First-principles data

- NiAu₂Zn₃ (P4/mmm, No. 123): optPBE-vdW volume per atom 15 Å³ per atom
- RhRu (Pm3̄m, No. 221): MS-PBEl (remark: doubtful) volume per atom 14 Å³ per atom
- SrBeSbH (P3m1): AM05 volume per atom 19 Å³ per atom
- NaSe (C2/m, No. 12): DFT-HSE06 volume per atom 25 Å³ per atom